| Crystal | Symmetry | Case | Theory | Result |
|---|---|---|---|---|
| Y4TeS2(001) surface | Cmcm, #63 | - | r2SCAN+rVV10 | surface energy 0.95 J/m² |
| monoclinic cobalt monogermanide | - | He interstitial | r2SCAN | binding energy of one added He atom -2.14 eV; volume that one added He atom takes up 8.9 Å³; change of the cell's net moment with one He atom added 6.46 μB |
| Pd2TlPb3 | Fmm2, #42 | - | r2SCAN | volume 23.3 Å³ per atom |
| Sc2GeN(21-30) surface | P63/mmc, #194 | - | PBEsol | work function 2.87 eV |